With r2SCAN+rVV10, we obtain for SnBrI in Pnma a shear modulus (Hill average) of 9.41 GPa, a Young's modulus (Hill average) of 23.41 GPa and a Poisson's ratio (Hill average) of 0.244.

With DFT-PBEsol, we obtain for SnAg2SbSe4 in P2/m a volume of 22.5 Å³ per atom.